Calculated properties

* CaB6 (calcium hexaboride) in Pm-3m, no. 221, (110) facet, 5.9 Å thick film: DFT-r2SCAN nearest-neighbor distance averaged over all atoms 1.838 Å, geometric slab thickness excluding atomic radii 4.627 Å, minimum nearest-neighbour distance 1.634 Å
* Al4GeO8 in C2/m: DFT (LDA) computed E_g 3.94 eV
* HfSiTe (hafnium silicon telluride) in P4/nmm, no. 129: RPBE density of states N(E) averaged over approximately E_F ± 0.2 eV 0.240 states/eV per atom
* DyFe2Ge2 in I4/mmm: DFT-PBE unit-cell edge length a 4.001 Å, unit cell dimension c 10.14 Å, density ρ 8.582 g cm⁻³, nearest-neighbor distance averaged over all atoms 2.501 Å, minimum nearest-neighbour distance 2.347 Å; vs measured: a = 3.957, c = 10.446 Å (CeAl2Ga2 type)
* ThCr2Si2-type SrCo2P2, (101) facet, 10.6 Å thick film: DFT-PBEsol vacuum work function 4.47 eV
* NaTl-type LiZn in Fd-3m, no. 227, (111) facet, 10.5 Å thick film: DFT-PBE vacuum work function 3.97 eV
* SiGe2N4 in P21/m, (010) surface, 6.0 Å film: PBE0@PBE computed minimum vertical band gap 3.445 eV
* Zr3CN2 in Immm, no. 71, (001) facet, 4.9 Å thick film: DFT-PBE (remark: doubtful: it includes the strain energy of another functional's geometry) surface energy γ 2.55 J/m²
* 2H-copper indium oxide, (11-20) facet, 8.3 Å thick film: r²SCAN+D3(BJ) (remark: doubtful: it includes the strain energy of another functional's geometry) surface energy γ 1.24 J/m²
* ordered Sn0.4Si0.6C in R3m, no. 160: DFT-PBEsol unit-cell edge length a 3.274 Å, unit cell dimension c 40.38 Å
* Sb2SSeTe in R3m, no. 160, 2D sheet, 1-layer: PBE+D3(BJ) hole effective mass (harmonic mean over directions) 0.542 m0
* ordered Sb2Se1.5Te1.5 in Cm, no. 8, 2D sheet, 2 layers thick: DFT (LDA) (remark: doubtful) ionisation energy 4.93 eV